DFT results

formula  space group  case  method  remark  result
orthorhombic TiTaW4  #65  (100) slab, 8.9 Å thick film  TM  doubtful: it includes the strain energy of another functional's geometry  γ_surf 3.38 J/m^2
monoclinic AgBiW2O8 (silver bismuth tungstate)  #12  neutral native W interstitial, 24-atom supercell  HISS  -  calculated largest gap near E_F 1.056 eV; calculated HOMO-LUMO gap 0.140 eV